* Pb5S4Se (space group I4/m): PBEsol calculated E_gap 0.19 eV
* MoCr4Ga (space group F-43m): PBEsol formation energy 0.02 eV per atom
* Ni2SnSb (space group P-6m2): OFR2 near-Fermi-level density of states (DOS, window half-width ≈ 0.2 eV) 0.495 states/eV per atom, avg. Fermi velocity vF 6.513 10⁵ m/s
* CsVAs₂O₇ (space group #5), +4.5% biaxial strain in the (010) plane: LAK maximum local spin moment 1.862 μB
* Ba2BiAsO6 (space group R-3), on the lattice of Ba2BiSbO6: PBEsol mean distance between the arsenic site and the 6 closest atoms 1.914 Å
* ZrSe2, sheet: GFN1-xTB (tight binding) in-plane ⟨Y2D⟩ 44.80 N/m
* Hf5Ga3 (space group P4/mmm): PBEsol near-Fermi-level density of states (DOS, window half-width ≈ 0.2 eV) 0.601 states/eV per atom
* HfIr₈ (space group #139): PBEsol formation energy -0.26 eV per atom
* Zr₆In₂N (space group #123), on the lattice of Ti6In2N: r2SCAN near-Fermi-level density of states (DOS, window half-width ≈ 0.2 eV) 0.743 states/eV per atom
* TaMnSe5 (space group P21/m), spins alternating (010) planes: PBEsol+SOC near-Fermi-level density of states (DOS, window half-width ≈ 0.4 eV) 0.346 states/eV per atom, maximum local spin moment 3.341 μB, max. abs. orbital moment on a single atom 0.027 μB
* chalcopyrite AgGaS2 (space group I-42d), +0.8% biaxial strain in the (100) plane: PBEsol electron effective mass 0.13 m_e
* Hf₃VS₄Se₄ (space group #164): r2SCAN+D3(BJ) near-Fermi-level density of states (DOS, window half-width ≈ 0.4 eV) 0.198 states/eV per atom, spin polarisation in the vicinity of the Fermi level 71.79 %, maximum local spin moment 1.416 μB